First-principles data

We ran r2SCAN on C on O's site in monoclinic HfO2 in P21/c (charge +4, on the O site with 3 Hf at 2.04 to 2.14 Å, atom: Hf with 6 O at 2.07 to 2.22 Å and 1 C at 2.38 Å, 2.2 Å from the defect) and found that its net Bader charge on Hf in the ground state is 2.60 e and its Δq_Bader(Hf) relative to the pristine bulk is -0.05 e.